{"compound": "SnTi2ZrRa4O12", "space_group": "#186", "method": "G0W0@r2SCAN (with r2SCAN's spin-orbit coupling added)", "calculated lowest direct energy gap at the G0W0 level including spin–orbit interaction [eV]": 4.68, "calculated difference between the direct and fundamental band gaps (G0W0+SOC) [eV]": 0.00}
{"compound": "K2CaBi2", "space_group": "P4/mbm", "method": "G0W0@r2SCAN (with r2SCAN's spin-orbit coupling added)", "calculated lowest direct energy gap at the G0W0 level including spin–orbit interaction [eV]": 0.42, "calculated difference between the direct and fundamental band gaps (G0W0+SOC) [eV]": 0.02}